Calculated properties

Within ωB97M-V/SMD//B3LYP-D4, the breaking of the Si-Ge bond in a cluster model of SiGe, Si(GeH3)(OH)2-GeH3, on reaction with OH⁻ in the aqueous phase (extra explicit waters: 2, etchant: 1 M, mechanism: associative) (remark: this method missed its lab check) is found to have a ΔE_elec of the reactant complex vs. separated reactants of -86.3 kJ mol⁻¹, a TS1 electronic energy relative to the free reactants (Si-O bond forms) of -36.7 kJ mol⁻¹, an electronic energy of adduct IM1 with respect to the separated reactants of -83.6 kJ mol⁻¹, an electronic energy change from the isolated reactants to transition state 2 (Si-Ge bond dissociation) of -81.4 kJ mol⁻¹, an E_elec rel. to isolated reactants (2nd intermediate, bond broken, new group on centre) of -115.4 kJ mol⁻¹ and a ΔEel of the H-transfer transition state TS3 vs. separated reactants of -86.2 kJ mol⁻¹.

Within HSE06//r2SCAN+rVV10, the removal of one surface atom as InI3(g) on clean InP(110) surface after uptake of 12.2 I atoms/nm² (1.47 nm² supercell) (remark: not checked against measurements; a lower structure may exist; a rebuilt layer, which a real surface needn't reach; an upper bound) is found to have an energy required for removal at the least strongly held site found, any ligands being taken from the surface of -0.15 eV.

Within r2SCAN-D4/SMD//B3LYP-D4 with 12 explicit outer waters, the aqueous equilibrium [Cr(C2H8NO)(OH)(H2O)4]³⁺ ⇌ [Cr(C2H6NO)(H2O)4]²⁺ + H2O + H⁺ (ligand, in any protonation state: ethanolamine) (remark: the same calculation in ωB97M-V/SMD missed its lab check; the method's mean absolute error on like measurements is 2.6 log units) is found to have a pKa value at 25 °C of -1.4.

An O atom (bonded to 1 In, 1 Ga and 1 Zn; 3.30 Å from the defect) at interstitial H (charge -1; as a hydroxyl; nearest metals Ga at 2.3 Å, Ga at 2.4 Å, In at 2.5 Å, Ga at 2.6 Å and In at 2.9 Å) in amorphous In-Ga-Zn oxide (In:Ga:Zn = 1:2:1) was studied in r2SCAN (remark: such values missed their lab check; a learned potential made the glass; metals trap two of the electrons, and in HSE06 such forms are almost never as stable as charge +1; includes a lasting rearrangement of the glass), where its ¹⁷O quadrupole coupling constant (C_Q) equals 5.72 MHz and its η (EFG) equals 0.43.

Al(dmap)(CH3)2 adsorbed on Al/Cu-terminated η2-CuAl(001) (axes b < c < a) (dmap: 1-dimethylamino-2-propoxide) was studied in r2SCAN+rVV10//rev-vdW-DF2 (remark: the same calculation in rev-vdW-DF2 missed its lab check on binding energies), where its adsorption Gibbs free energy ΔG_ads(T, p) at T = 200 °C and p = 10 Pa, harmonic approximation equals -0.62 eV, its adsorption Gibbs free energy ΔG_ads(T, p) at T = 300 °C and p = 10 Pa, harmonic approximation equals -0.31 eV and its adsorption Gibbs free energy ΔG_ads(T, p) at T = 400 °C and p = 10 Pa, harmonic approximation equals 0.00 eV.

Within LAK on r2SCAN geometries, an In atom (bonded to 6 O; to 4 O without the defect; 2.61 Å from the defect) at interstitial H (charge +1; as a hydroxyl; nearest metals Ga at 2.5 Å, In at 2.6 Å, Zn at 2.7 Å, In at 2.8 Å and Ga at 2.8 Å) in a-InGaZnO (In:Ga:Zn = 2:3:1) (remark: such values missed their lab check, which had only other elements; a learned potential made the glass) is found to have a QCC C_Q for In-115 of -263 MHz.

initially bare 4H-SiC(11-20), after adsorbing 0.9 HBr per nm² (1.07 nm² cell) was studied in r2SCAN+rVV10 (remark: from a provisional projection), where its arithmetic mean of the H-C ICOHP over added H atoms bonded to 1 C equals -7.93 eV and its mean H-C bond order (ICOBI) for added H bonded to 1 C equals 0.89.

A recoiling Ga atom in As2 Ga1 In1 (CuAu-ordered zinc blende, PKA bonded to 4 As, 144-atom supercell, 0 K, recoil ≈3° off [100], 51° from the nearest bond direction, impact parameter 1.9 Å to the As atom 4.5 Å ahead, single trajectory at E_PKA = 17.2 eV) was studied in RPBE on r2SCAN geometries (remark: not checked against measurements), where its maximum potential energy along the trajectory relative to the perfect crystal equals 13.01 eV.